{"compound": "Al5P2As2Sb", "space_group": "R3m", "system": "(11-20) surface, 8.0 Å film", "method": "DFT (r2SCAN)", "γ_surf [J/m^2]": 0.77}
{"compound": "lithium uranium oxide Li6UO6", "space_group": "R-3m", "system": "(10-11) slab, 15.5 Å film", "method": "DFT (r2SCAN)", "γ_surf [J/m^2]": 0.52}
{"compound": "ScGeO", "space_group": "P4/nmm", "system": "(100) surface, 5.5 Å film", "method": "WC", "remark": "doubtful: it includes the strain energy of another functional's geometry", "γ_surf [J/m^2]": 1.19}
{"compound": "Na3LaCl6", "space_group": "R-3", "system": "(10-10) surface, 8.1 Å film", "method": "mBEEF", "remark": "doubtful: it includes the strain energy of another functional's geometry", "γ_surf [J/m^2]": 0.25}
{"compound": "HfZrN2", "space_group": "P-6m2", "system": "(11-20) surface, 7.9 Å film", "method": "DFT (r2SCAN)", "γ_surf [J/m^2]": 2.64}
{"compound": "InSbTe2", "space_group": "R-3m", "system": "(10-10) surface, 3.8 Å film", "method": "DFT (PBEsol)", "γ_surf [J/m^2]": 0.39}
{"compound": "Ru2Co3Ni2 intermetallic", "space_group": "R3m", "system": "(11-20) slab, 6.4 Å film", "method": "DFT (r2SCAN)", "γ_surf [J/m^2]": 2.41}
{"compound": "Pb3CdS4", "space_group": "Imm2", "system": "(100) surface, 8.1 Å film", "method": "SG4", "remark": "doubtful: it includes the strain energy of another functional's geometry", "γ_surf [J/m^2]": 0.29}
{"compound": "Y2BiTe", "space_group": "R-3m", "system": "(11-20) surface, 6.6 Å film", "method": "DFT (PBEsol)", "γ_surf [J/m^2]": 0.95}
{"compound": "calcium cobalt nickel silicide CaCoNiSi2", "space_group": "I-4m2", "system": "(1 0 0) slab, 7.7 Å film", "method": "DFT (r2SCAN)", "remark": "doubtful: the cells may differ in a second way, such as a distortion that only some of them made, so their differences needn't come from the stated change", "γ_surf [J/m^2]": 1.65}
{"compound": "ordered AlAs0.6Sb0.4", "space_group": "Imm2", "system": "(1 0 0) slab, 8.3 Å film", "method": "SCAN", "remark": "doubtful: it includes the strain energy of another functional's geometry", "γ_surf [J/m^2]": 0.75}
{"compound": "Ca2AgIn intermetallic", "space_group": "Pmma", "system": "(0 0 1) slab, 10.5 Å film", "method": "WC", "remark": "doubtful: it includes the strain energy of another functional's geometry", "γ_surf [J/m^2]": 0.81}